Calculated properties

diamond-cubic Ge (Fd-3m), C on Ge's site next to interstitial H, at the measured lattice, charge 0, spin 1/2, about C3v symmetry, nucleus: Ge with 4 Ge at 2.41 to 2.45 Å, 2.41 Å from the atom with the most spin, mean of 3 alike | DD-PBE0 on HSE06 geometries (remark: the isotropic part lacks core polarization) | isotropic component of the germanium-73 hyperfine tensor 2.59 MHz | ⁷³Ge axial hyperfine parameter b (defined by A∥ = a + 2b) -0.85 MHz